Calculated properties

PBE+D3 predicts that ordered As2Se0.5S0.5 (space group P-3m1) (remark: doubtful: it includes the strain energy of another functional's geometry) has an energy of formation of -0.02 eV per atom. MACE-MPA-0 (machine-learned potential) gives SrV2As2 (space group P-3m1) an energy of formation of -0.54 eV per atom. DFT-PBEsol gives Li2NbTaSe6 (space group R-3) an energy of formation of -0.76 eV per atom. PBE+U gives Rb3MgCo2F9 (space group P4/mmm) an energy of formation of -2.92 eV per atom. MACE-MPA-0 (machine-learned potential) gives WHf2TiS5Se3 (space group Pm) (remark: doubtful: it includes the strain energy of another functional's geometry) an energy of formation of -1.08 eV per atom. PET-MAD-S 1.6 (machine-learned potential) gives Bi3SbTe6 (space group R3m) (remark: doubtful: it includes the strain energy of another functional's geometry) an energy of formation of -0.23 eV per atom. DFT-PBE gives Sr2TiSnO6 (space group P4/mmm) an energy of formation of -2.58 eV per atom. DFT-r2SCAN gives a two-dimensional structure of PbO (remark: doubtful: it includes the strain energy of another functional's geometry) an energy of formation of -1.21 eV per atom. PET-OMat-S (machine-learned potential) predicts that In2GaAl2As5 (space group Imm2) has an energy of formation of -0.34 eV per atom. DFT-PBEsol predicts that Al4PAsSb2 (space group Cm) has an energy of formation of -0.27 eV per atom. WC gives Sc2Pd2Pb (space group P4/mbm) an energy of formation of -0.80 eV per atom. DFT-PBE predicts that Sc3InAl2N6 (space group P3m1) (remark: doubtful: it includes the strain energy of another functional's geometry) has an energy of formation of -1.19 eV per atom. PBE+U gives CuCoMnF6 (space group P-31c) an energy of formation of -2.36 eV per atom. DFT-PBE gives Co9Zn7Sb2As6 (space group Fm-3m) an energy of formation of -0.13 eV per atom. PET-OMat-S (machine-learned potential) predicts that Cd3Y2In3 (space group P-6m2) has an energy of formation of -0.12 eV per atom. SevenNet-0 (machine-learned potential) predicts that CoIn3 (space group P4_2/mnm) has an energy of formation of -0.05 eV per atom.